DFT results

Calculations on a C atom (in C7H6O; bonded to H and 2 C; one of 5 alike) of reacted benzaldehyde (turned into C8H9O (with CH3 from the slab, on Si)) on amorphous SiO2 with 4.1 Si-CH3 per nm² (coverage 0.69 per nm²) with HSE06 ΔSCF on r²SCAN+rVV10 geometries (remark: not checked against measurements; one small patch, and a learned potential made the glass; other products may be lower) yield a core-level C 1s binding-energy shift (relative to C bonded to H and 2 C in gaseous benzaldehyde, 1.39 and 1.39 Å from its heavy neighbours) of -1.62 eV. With r²SCAN+rVV10, we obtain for MoOF4 adsorbed on a full inhibitor layer of acetylacetone (enol) (bound by Hacac + NH2* → C5H7O2* + NH3; 3.4 per nm²), less one molecule per cell, on non-crystalline Si3N4 with 4.3 surface NH2 and 4.3 surface NH per square nanometer (slab cell with a surface area of 1.16 nm²) (remark: not checked against measurements; one patch of a glass that a learned potential made; the slab has a lower form) a ΔE_ads for the molecularly adsorbed state (negative = stable) of -1.31 eV. Calculations on electron-impact dissociative attachment of ZrH3 gas forming ZrH2 and H⁻ with r²SCAN-D4//ωB97X-D3(BJ) (remark: not checked against measurements) yield a thermodynamic threshold (T = 0 K) of 2.29 eV. With PBE0-D3(BJ)//ωB97X-D3(BJ), we obtain for the gas-phase electron–AsFCl collision process yielding the AsCl⁺ fragment ion, a neutral F atom and 2 free electrons (remark: not checked against measurements) a thermodynamic threshold (T = 0 K) of 13.28 eV. Calculations on anatase TiO2 co-doped with 2 Ga substituting for Ti and 2 interstitial H per 8 formula units (lowest-energy config. found, stress = 0, SG P21, ideal anatase axes, a ≤ b, single domain, const. strain, T = 0 K) with LDA (remark: the same calculation in r2SCAN+rVV10 missed its lab check) yield a secant permittivity along b between ±1 MV/cm of 37.6, a polarisation response to a 1 MV/cm field along b, in the less polarisable sense of 3.21 μC/cm2, an energy storage density at 1 MV/cm along b, in the stiffer direction of 1.60 J/cm³, a change in polarization on applying 1 MV/cm along the softer of the ±b directions of 3.26 μC/cm2 and a dielectric energy density at 1 MV/cm applied in the more easily polarised sense of the b axis of 1.63 J/cm³. With r²SCAN + T-matrix and Boltzmann transport, we obtain for a vanadium substitutional on Si in 4H-silicon carbide (4H polytype, quasi-cubic (k) Si site, charge -1, 2 unpaired electrons, no free-carrier scattering, 1e20 defects/cm³, 300 K, relaxation-time approximation) (remark: this method missed its lab check on dopants that give free carriers; the defect's scattering is probably a little low; leaves out scattering by the defect's spin or reorientation) a frequency below which phonons contribute 50% of κ_L of 2.7 THz and a phonon mean free path at 50% cumulative thermal conductivity of 1300 nm. With r²SCAN+rVV10, we obtain for ZnMe2 adsorbed on Ru(0001), with a full layer of H in fcc hollows (molecular adsorption, coverage 0.99 nm⁻²) a minimum nonbonded Zn(ads)···Ru(surf) distance of 3.70 Å. Calculations on vacancy-mediated migration of Mn in hexagonal WC (tungsten carbide) (space group P-6m2) (occupying the C lattice site, associated with a missing C atom) with PBEsol on r²SCAN geometries (remark: not checked against measurements) yield a solute–vacancy binding enthalpy at 0 K (positive when the pair is bound) of 0.33 eV. With r2SCAN, we obtain for the 24 In atoms in a-InGaZnO4 (low density, 5.24 g/cc) (quenched, defect-free, sample ID 1) (remark: such values missed their lab check, which had only other elements; a learned potential made the glass) a mean absolute ¹¹⁵In quadrupolar coupling constant C_Q over all sites of 226 MHz, a ¹¹⁵In QCC C_Q (mean magnitude over the 18 atoms with an oxygen coordination number of 5) of 238 MHz and a ¹¹⁵In QCC C_Q (mean magnitude over the 4 atoms with an oxygen coordination number of 6) of 160 MHz. With RPBE on rescaled r²SCAN geometries, we obtain for a free-standing wire, 0.93 nm across and running along [111], of cubic Al3Sc (scandium trialuminide) (space group Pm-3m) (28-atom Al21Sc7 repeat unit, axial transport at 300 K) (remark: not checked against measurements; the k-mesh may miscount a channel; run without spin, though it may be magnetic) a ballistic conductance for a Fermi level shift of -0.2 eV of 3.71 G₀, a ballistic conductance for a Fermi level shift of -0.1 eV of 1.87 G₀, a ballistic conductance for a Fermi level shift of +0.1 eV of 1.62 G₀ and a ballistic conductance for a Fermi level shift of +0.2 eV of 2.86 G₀. With r2SCAN, we obtain for a Zn atom (neighbours O at 1.89, 1.97, 2.07 and 2.10 Å; H at 1.76 Å; nearest metal In at 3.00 Å; 1.76 Å from the defect) at interstitial H (charge 0; as H on metal; nearest metals Zn at 1.8 Å, Zn at 1.8 Å, In at 2.9 Å, In at 3.0 Å and Zn at 3.2 Å) in amorphous ternary oxide containing indium and zinc in a mole ratio of 1 to 1 (remark: a learned potential made the glass; the structure isn't a minimum in HSE06; the isotropic part lacks core polarization; this form is never the stable one in HSE06) an isotropic HFCC of ⁶⁷Zn of -28.6 MHz, a smallest-magnitude principal value of the ⁶⁷Zn hyperfine tensor of -9.1 MHz, a zinc-67 principal hyperfine parameter A of intermediate magnitude of -36.8 MHz and a principal ⁶⁷Zn HFCC (largest in magnitude) of -39.9 MHz. With LDA, we obtain for polar Pca2₁ Hf0.5Zr0.5O2 containing Ca on 3.12% of cation sites together with compensating O-site vacancies on 1.56% of O sites ((001) film with ε_xx = ε_yy = +1% in the film plane, one Zr16Hf15CaO63 SQS supercell, all polar units switched together via the tetragonal phase) (remark: not checked against measurements; the tetragonal structure is no minimum here, so the path may pass by others) a polarization switching barrier of 48.3 meV per formula unit, an energy difference between the reversed and initial states at fixed dopant positions of 14.4 meV per formula unit and a half of the polarisation reversal 2P_s along the c-axis of 49.0 μC/cm2. Calculations on an O atom (neighbours Zn at 1.96 Å (which has 4 O), Zn at 1.99 Å (4 O), In at 2.05 Å (5 O); 3.53 Å from the defect) at an O vacancy (charge 0; the missing O was bonded to 2 In and 1 Ga; nearest metals Ga at 1.5 Å, In at 1.8 Å, Zn at 3.2 Å, In at 3.3 Å and Zn at 3.4 Å) in amorphous InGaZnO_x (In/Ga/Zn molar ratio 5/1/6) (1 eV line broadening, absolute energy scale set by the measured peak of ZnO) with LAK with a full core hole on r²SCAN geometries (remark: such values missed their lab check; a learned potential made the glass; includes a lasting rearrangement of the glass) yield a X-ray absorption onset E_onset at the O K edge (0.25 Mb criterion) of 531.02 eV, an E_centroid (O K-edge XAS, 528–548 eV) of 538.24 eV, a X-ray absorption peak energy E_p (O K edge, 1st of 4 peaks) of 533.6 eV, an O K-edge absorption peak energy (2nd of 4 peaks) of 535.5 eV, an O K-edge XANES peak position (peak 3 of 4) of 540.0 eV and an O K-edge XAS peak position (4th of 4 peaks) of 544.7 eV. With r2SCAN, we obtain for Na_Zn at the inversion domain boundary with the IDB* structure on the (10-10) plane in hexagonal ZnO (zinc oxide) (space group P63mc) (charge state -1) (remark: not checked against measurements) a segregation energy at the site closest to the fault plane (negative = bound) of -0.096 eV. With CCSD(T)//ωB97X-D3(BJ), we obtain for gaseous GaMe(vinyl) (name: methyl(vinyl)gallium) (remark: not checked against measurements) a vertical ionization energy of 7.08 eV, an adiabatic ionization potential of 6.02 eV, an EA (vertical) of 0.72 eV, an adiabatic electron affinity E_ea of 1.20 eV and a first VDE of the corresponding monoanion of 1.53 eV. Calculations on a B vacancy (VB) in cubic boron arsenide (total magnetization (μB): 3 for q = 0, 2 for q = -1) with r2SCAN (remark: the spin is unsure; such barriers missed their lab check, and real ones can be far lower) yield a Marcus barrier for electron capture in charge state 0 of 2.07 eV and a non-radiative hole-capture barrier by Marcus theory, starting from charge state -1 of 0.32 eV.